interstitial H in amorphous In-Ga-Zn oxide (In:Ga:Zn = 3:1:1), charge -1, as a hydroxyl whose O is bonded to Zn at 1.95 Å, Zn at 2.03 Å, In at 2.18 Å, with the next O 2.01 Å from H; DFT (r2SCAN) (remark: a learned potential made the glass; this method's wavenumbers just missed their lab check); ν_O-H (harmonic): 3667 1/cm; length of the O–H bond: 0.969 angstrom; Bader charge of H: 0.57 e